DFT results

We ran r2SCAN meta-GGA on YAg5S4 in Immm and found that its computed E_gap is 0.57 eV. We ran HSE06 hybrid DFT on RbNaZn2P2 in P-3m1 and found that its computed E_gap is 1.62 eV. We ran HSE06 hybrid DFT on KOsH2Cl8 in P-1 and found that its computed E_gap is 2.32 eV. When K4V2O5Se2 in C2/m is calculated with r2SCAN meta-GGA, the computed E_gap is 1.55 eV.